Computed values

We ran r2SCAN+rVV10 on t-ZrO₂:Ca (P42/nmc) with 3.12% Ca on the cation sublattice and 1.56% charge-compensating V_O on the O sublattice (clamped to the polar phase's (111) plane at 0% biaxial strain, in its own lowest orientation, one quasi-random Zr31CaO63 cell) and found that its mean Born dynamical charge of Ca is 2.54 e, its mean Born dynamical charge of Zr is 5.41 e and its mean Born dynamical charge of O is -2.70 e.
When monoclinic HfO₂, space group P21/c, doped with calcium (3.12% of cation sites) and containing 1.56% compensating oxygen vacancies (clamped to the polar phase's (111) plane at 0% biaxial strain, in its own lowest orientation, one quasi-random Hf31CaO63 cell) is calculated with r2SCAN+rVV10 (remark: the monoclinic phase is strongly distorted), the mean Born dynamical charge of Ca is 2.57 e, the mean Born dynamical charge of Hf is 5.16 e and the mean Born dynamical charge of O is -2.58 e.